1. rock-salt MgO, Pd_Mg, +2 charge state, 1 × 10²⁰ defects per cm³, excluding phonon scattering by free carriers: r2SCAN + T-matrix and Boltzmann transport (remark: this method missed its lab check on dopants that give free carriers; the defect's scattering is probably a little low) average phonon-defect scattering rate at 2 THz 1.0 ns⁻¹, average phonon-defect scattering rate at 3 THz 6.0 ns⁻¹, average phonon-defect scattering rate at 4 THz 28 ns⁻¹, average phonon-defect scattering rate at 6 THz 170 ns⁻¹, average phonon-defect scattering rate at 8 THz 87 ns⁻¹, average phonon-defect scattering rate at 12 THz 160 ns⁻¹
2. beta-Ga2O3, Be_Ga, 1 × 10²⁰ defects per cm³ on tetrahedral gallium sites, each of charge +1, excluding scattering by free electrons and holes, mean over crystal directions: HSE06 (partly with r2SCAN force constants) + T-matrix and Boltzmann transport (remark: the same calculation in r2SCAN missed its lab check on dopants that give free carriers; the defect's scattering is probably a little low) lattice thermal conductivity at 300 K with defect scattering from force-constant changes only 12.8 W m-1 K-1
3. Cl on O's site in amorphous Ga-Zn oxide (Ga:Zn = 5:1), charge +1, as a chloride ion, with Cl bonded to Ga at 2.16 Å, Ga at 2.30 Å: r²SCAN (remark: a learned potential made the glass) wavenumber of the highest harmonic normal mode of the defect in a frozen host 350 cm-1, Bader charge of that Cl -0.55 e
4. reaction Ir(C2H4)2(acac)* → Ir(CH3C(O)CC(CH3)O)(C2H4)2* + H* on Ir(111) precovered with 6.2 CH3 per nm², 1.61 nm² cell, acac: acetylacetonate: rev-vdW-DF2 (remark: this method missed its lab check on clean surfaces' barriers) intrinsic activation energy of the surface step, from the adsorbed reactant 1.35 eV, energy of the activated complex relative to the reactant in the gas phase 0.63 eV
5. interstitial Re in amorphous TiSi, largest interstitial voids as initial sites, relaxed, arithmetic mean over sites: PBEsol on r2SCAN geometries (remark: the same calculation in r2SCAN missed its lab check; a learned potential made the glass; single hops understate the barrier to diffusion) minimum migration energy for one hop 1.43 eV, solution energy at the saddle point of the lowest-barrier hop, relative to bulk Re 1.53 eV
6. Si(100)-(2×1):F with one F on each dimer atom, etch step (*Si)SiF3 + Br(g) → *Si• + SiBrF3(g) (Br• breaking the last Si-Si back bond; once the site has reacted with 2 F2), 1.18 nm² slab cell: HSE06-D3(BJ)//r2SCAN+rVV10 with a ωB97M-V cluster correction (remark: not checked against measurements; without the halogen atom's spin-orbit coupling) E_ads before reaction (negative = bound) -0.16 eV, reaction energy from the separated reactants to the separated products -1.61 eV
7. entrance-channel complex of the gas-phase ZrCl4 + GeH3 → ZrCl3 + GeH3Cl abstraction, multiplicity = 2: PBE0-D3(BJ)//ωB97X-D3(BJ) (remark: not checked against measurements) H(298 K) − ΣH(free reactants, 298 K) -24.2 kJ mol⁻¹
8. Si27C18O45H54 model of porous organosilicate glass (SiCOH) with two methyls for every three silicon atoms, reaction Si-CH3 + H2S → Si-SH + CH4 of one molecule with one Si-CH3 bond, average of 3 typical bonds: PBE0-D3(BJ) on r2SCAN+rVV10 geometries (remark: barely checked against measurements; the glass is a bond-switching model; probably about 0.2 eV too low, to judge by coupled cluster on molecules) TS energy (relative to the isolated molecule and bare glass) 2.26 eV, activation barrier ΔE‡ referenced to the molecule's most stable precursor state at the bond 2.64 eV